DFT results

At the HSE06//r2SCAN+rVV10 level, the removal of one surface atom as ZrCl4(g) on rearranged bare monoclinic ZrO2(001) after replacement of 5.6 O/nm² with 2 Cl each (1.07 nm² cell) (remark: not checked against measurements; a rebuilt layer, which a real surface needn't reach; an upper bound) shows a lowest-energy removal cost among the sites examined, any ligands taken off the surface of 1.98 eV.